Computed values

r²SCAN+D3(BJ)-ATM gives Mo substituting for Al in chalcopyrite AgAlS2 in I-42d (1 in 10) (remark: doubtful) a theoretical widest band gap in the vicinity of the Fermi level of 1.054 eV. Experimentally, undoped AgAlS2 (chalcopyrite, I-42d) has a band gap of 3.13 eV.
rVV10 gives a two-dimensional crystal of CoSeBr in Pmmn, no. 59 (2 layers) an electronic density of states near the Fermi level (within about 0.2 eV) of 0.353 states/eV per atom and a largest atomic spin magnetic moment of 0.134 Bohr magnetons.
MACE-MPA-0 (machine-learned potential) gives Ru2BiO6 in P-31m a mean atomic volume of 13.2 Å³ per atom.
DFT (r2SCAN) predicts that the neutral V_C defect (site 3 of 3) in Ta2NbC3 in P-3m1, no. 164 (48-atom cell, from the pure elements) (remark: doubtful) has a formation energy E_f of 0.72 eV.
DFT (PBEsol) gives double perovskite LiLa2ReO6 an electronic density of states near the Fermi level (within about 0.4 eV) of 0.376 states/eV per atom and an electron spin polarization in an energy window around EF of 76.39 %.
GAM gives the (11-20) surface of V2GaC in P63/mmc, no. 194 (4.4 Å film) a work function of 4.05 eV.
r²SCAN+SOC predicts that YTi2Al4 in I4/mmm, no. 139 has an electronic density of states near the Fermi level (within about 0.2 eV) of 0.895 states/eV per atom.
vdW-DF-C09 gives the (110) surface of AgBSe2 in I-42d, no. 122 (10.0 Å film) a theoretical direct band gap of 1.829 eV.